Computed values

crystal, space group, system, method, remark, result
Cu2O, Pn-3m, "N on O's site next to a vacancy of O, charge 0, Cs but nearly C2v symmetry, atom: the defect's N, with 4 Cu as neighbours", r2SCAN, a nearby empty level may soften the modes too much, largest eigenvalue of the on-site force-constant matrix (all other atoms held fixed) 22.2 eV/Å²; self-force constant along the middle principal axis with the rest of the lattice frozen 21.0 eV/Å²; minimum principal value of the onsite force-constant tensor Φii (all other atoms clamped) 20.0 eV/Å²
"freestanding ZrO2 membrane with (001) faces and 6 cation layers, derived from the monoclinic P21/c polymorph", -, "2×1 cell, bare, doped with 2 Gd for Zr and 1 O vacancy per 54 Å² cell, dopants in the second cation layer", one-shot HSE06 on r²SCAN+rVV10 orbitals and geometries, the same calculation in r2SCAN+rVV10 missed its lab check; includes a lasting rearrangement of the host; includes the doped film's leaving its phase with the dopants in the middle, energy change on dopant segregation from the film center (negative if energetically preferred) -0.340 eV per Gd
the reaction Si2Cl6* → SiCl2SiCl3* + Cl* on Si-terminated C54-TiSi2(111) precovered with 3.7 CH3CH(CH3)O per nm², -, 1.36 nm² cell, harmonic transition-state theory on r²SCAN+rVV10//rev-vdW-DF2, "the same calculation in rev-vdW-DF2 missed its lab check on clean surfaces' barriers; the surface itself rearranges; the barrier may be too low, as DFT didn't follow the whole path; may be too fast, as any rise to the separated fragments isn't counted", "log10 kf(200 °C) in s⁻¹ 1.8; log10 kf(300 °C) in s⁻¹ 3.9; log10 kf(400 °C) in s⁻¹ 5.3; log10 of the reactive sticking probability at 300 °C, assuming no blocking by the layer -8.5"
W (tungsten), Im-3m, "Ag substituting for W at a ⟨100⟩ edge dislocation, Burgers vector ⟨100⟩, line along ⟨011⟩, glide plane (011), one defect per 8.9 Å of line", PBEsol, -, distance between Ag and its closest neighboring atom in the bulk 2.77 Å; Löwdin charge of Ag in the bulk 0.62 e
cubic diamond (carbon), -, "pair made of a substitutional Be impurity and a H interstitial defect, charge 0, Cs symmetry, local vibrational mode: the 2nd highest of 3", RPBE at r²SCAN's lattice, may depend on the cell's size and k-points, harmonic frequency ω 2151 cm⁻¹
amorphous In-Ga oxide (In:Ga = 2:1), -, "O atom (neighbours Ga at 1.87 Å (which has 4 O), Ga at 1.91 Å (4 O), In at 2.33 Å (6 O), In at 2.37 Å (7 O); 3.96 Å from the defect) at an O vacancy (charge 0; the missing O was bonded to 3 In and 1 Ga; nearest metals In at 2.0 Å, In at 2.1 Å, In at 2.1 Å, Ga at 2.3 Å and Ga at 4.0 Å)", LAK on r²SCAN geometries, such values missed their lab check; a learned potential made the glass; it may ionize in a larger cell, ¹⁷O quadrupolar coupling constant C_Q -3.84 MHz; electric-field-gradient (EFG) asymmetry η 0.14
4H-silicon carbide, -, "pair made of a C-on-Si antisite defect and Sc replacing Si, 4H polytype, charge 0, spin 1/2, on the hexagonal site of Si and the quasi-cubic site of Si, about Cs symmetry, nucleus: Si with 4 C at 1.84 to 1.88 Å, 1.86 Å from the atom with the most spin, mean of 2 alike", HSE06, -, atomic spin population (Voronoi partitioning) 0.010 electrons; s-orbital spin population in the atom's PAW sphere -0.003 electrons; p-projected spin magnetization within the atom's PAW sphere -0.007 electrons; d-orbital spin population in the atom's PAW sphere 0.012 electrons
anatase titania, -, "vanadium replacing Ti, net spin 1 μB at charge 0 and 2 μB at charge -1", HSE06, the host also self-traps holes; such values missed their lab check, photoluminescence linewidth at 0 K for recombination of a valence-band hole with the defect in charge state -1 0.55 eV
rutile germanium oxide, -, "Sc replacing Ge, in its lowest form at each charge", HSEsol, not checked against measurements, relaxation volume ΔV_rel of the 0 charge state 9.3 Å³
reaction Al(Me-amd)(C2H5)* → Al(Me-amd)* + C2H5* on Al/Cu-terminated θ-CuAl2(101), -, "Me-amd: N,N'-dimethylacetamidinate", harmonic transition-state theory on r²SCAN+rVV10//rev-vdW-DF2, the same calculation in rev-vdW-DF2 missed its lab check on barriers, "log10 kf(200 °C) in s⁻¹ 6.6; log10 kf(300 °C) in s⁻¹ 7.8; log10 kf(400 °C) in s⁻¹ 8.6; log10 of the reverse rate constant in s⁻¹ at 300 °C, per site at unit coverages 8.3"
clean rutile SnO2(110) surface, -, "etch step *OH + *OH → *O + H2O(g) (H2O forming from OH and a neighbouring OH; once the site has reacted with 2 HBr), 1.29 nm² cell", HSE06-D3(BJ)//r²SCAN+rVV10, not checked against measurements; includes a rearrangement after desorption; sensitive to the slab's thickness, desorption energy of the gas-phase product 0.76 eV
the reaction Ru(cymene)(tmm)* → Ru(CH2C(CH)CH2)(cymene)* + H* on Ru(0001) precovered with 7.5 NH per nm², -, "1.59 nm² cell, cymene: p-cymene, tmm: trimethylenemethane", rev-vdW-DF2, this method missed its lab check on clean surfaces' barriers; the layer has a lower arrangement that the search missed; the clean surface's value is doubtful; it binds differently on the clean surface, difference in gas-referenced transition-state energy between the covered and clean surfaces (covered − clean) 1.15 eV
bare Ni(111), -, "reaction CoCp(CO)2 → Co(C5H5)(CO)* + CO* (dissociative adsorption), 0.83 nm² cell", r²SCAN+rVV10, -, zero-point energy correction to the activation energy from the adsorbed state -0.02 eV; difference in zero-point energy between the transition state and the separated reactants -0.07 eV; ZPE correction to the adsorption energy of the unreacted adsorbed state -0.05 eV; ΔZPE of reaction (separated reactants → product) -0.06 eV
Ni2Al3, P-3m1, "(10-10) surface, D513 structure, 17.3 Å slab, relaxed in the 1×1 cell, cut between atomic planes 1.16 Å apart, with Al outermost on one side and Ni and Al on the other, on the side cut with Ni and Al outermost, for the outermost Ni atom", r2SCAN, -, out-of-plane displacement Δz from the bulk site (positive outward) -0.15 Å; in-plane shift Δr∥ from the bulk lattice site 0.02 Å; Bader charge -1.94 e; nearest Ni–Al separation 2.3 Å
"MoO2Cl2 adsorbed on F-terminated Si(111), with one F on each top Si atom", -, "coverage 0.87 per nm², intact", HSE06-D3//r²SCAN+rVV10, not checked against measurements; an idealized termination, "electronic adsorption energy ΔE_ads, exothermic negative -0.50 eV"
unpassivated Al(111) surface, -, "reaction CoCp2 → Co(C5H5)* + C5H5* (dissociative adsorption), 1.10 nm² cell", r²SCAN+rVV10, this method missed its lab check on barriers; a higher saddle may lie on the way; the saddle covers only a later part of the step, ΔE‡ (from the adsorbed state) 0.98 eV; energy of the transition state above the separated reactants 0.24 eV